Computed values

Formula; Symmetry; Case; Theory; Work function [eV]
full-Heusler TiFe2Si(110) slab; -; 9.9-Å-thick slab; DFT-LDA; 4.70
Ta5W(110) slab; P4/mmm; 6.9-Å-thick slab; HSE06 hybrid DFT; 4.90